DFT results

Compound & Symmetry & Case & Theory & Remark & Result \\
\hline
4H-silicon carbide & - & vanadium substitutional on Si adjacent to a native C interstitial, in its lowest form at each charge & DFT (r2SCAN) & the spin is unsure; not checked against measurements & Ω$_{rel}$ for q = +1 with E$_{F}$ at the valence-band maximum 12.8 Å³; V$_{rel}$ (q = +1, E$_{F}$ = CBM) 13.1 Å³; slope of defect formation energy vs. (001) biaxial tensile strain, charge state +1, Fermi level at VBM -302 meV/%; strain derivative of the defect formation energy under uniaxial tension along [100], charge state +1, Fermi level at the VBM -121 meV/% \\
Si (silicon) & - & substitutional Bi adjacent to a Cl interstitial defect, in its lowest form at each charge & DD-r2SCAN & - & relaxation volume ΔV$_{rel}$ of the 0 charge state 33.2 Å³; minimum dE_f/dε over defect orientations for biaxial tensile strain in the (001) plane, charge state 0 -270 meV/%; biaxial strain coefficient of the defect formation energy ((001) plane, tensile positive), highest value over all orientations, charge state 0 -237 meV/%; lowest slope of formation energy vs. tensile strain among defect orientations, uniaxial stress along [110], charge 0 -179 meV/%; strain derivative of the defect formation energy for uniaxial stress along [110] (tensile strain positive), charge state 0, maximum over defect orientations -66 meV/% \\
cubic BAs & F-43m & interstitial Cr, in the lowest form on its migration path & hybrid DFT (HSE06) & not checked against measurements & Ω$_{rel}$ for q = +1 with E$_{F}$ at the valence-band maximum 15.1 Å³; V$_{rel}$ (q = +1, E$_{F}$ = CBM) 14.1 Å³ \\
Ni2Al3 & P-3m1 & O at a vacancy of Ni near Ni on Al's site, replacing one 2d Al atom & DFT (r2SCAN) & another form has nearly the same energy & relaxation volume in a 180-site supercell -2.3 Å³; distance from the point-defect atom to the closest aluminum atom 1.76 angstrom; Q$_{Bader}$(O), defect atom -1.83 e \\
RhSi (rhodium silicide) & Pnma, No. 62 & C bound to the Si vacancy, C next to 5 Rh & DFT (r2SCAN) & rough, from a coarse k-mesh & Ω$_{rel}$ -4.4 Å³ \\
Ni$_{3}$Al (trinickel aluminide) & Pm$\bar{3}$m, No. 221 & Br bound to the Ni vacancy, Br next to 8 Ni and 4 Al & DFT (r2SCAN) & run without spin, though r2SCAN would give the crystal moments; rough, from a coarse k-mesh & Ω$_{rel}$ 9.3 Å³ \\
ZrSiO4 & I41/amd & N on O's site next to P on Si's site, in its lowest form at each charge & DFT (r2SCAN) & not checked against measurements & Ω$_{rel}$ for q = +1 with E$_{F}$ at the valence-band maximum 0.5 Å³; V$_{rel}$ (q = +1, E$_{F}$ = CBM) 4.9 Å³ \\
monoclinic HfO2 & P21/c & Zr on Hf's site next to interstitial Cu, in its lowest form at each charge & hybrid DFT (HSE06) & not checked against measurements & Ω$_{rel}$ for q = +1 with E$_{F}$ at the valence-band maximum 6.5 Å³; V$_{rel}$ (q = +1, E$_{F}$ = CBM) 6.6 Å³; slope of defect formation energy vs. (001) biaxial tensile strain, charge state +1, Fermi level at VBM -101 meV/%; strain derivative of the defect formation energy under uniaxial tension along [100], charge state +1, Fermi level at the VBM -12 meV/% \\